selenium-doped R3m InGaZnO₄ with a dopant concentration of 1.4×10²¹ cm⁻³ (11.1% of the gallium sites) (crystalline, Ga and Zn in distinct layers, ordered neutral dopants, lattice constants fixed at pristine r2SCAN values, dopant site symmetry m, SOC neglected) was studied in HSE06 on r²SCAN geometries (remark: not checked against measurements; another form is close in energy, and other methods may prefer it), where its Se-projected weight of the conduction-band edge equals 2.8 % and its conduction band edge spin splitting (minority minus majority) equals 0.022 eV.